DFT results

Calculations on orthorhombic Lu₃LaSe₄F₄ (Imm2, #44) with PBEsol (remark: doubtful: the cell and its end members may not have kept one structure) yield an energy of mixing from LuSeF and LaSeF in the Cmcm structure of 27.24 meV/atom.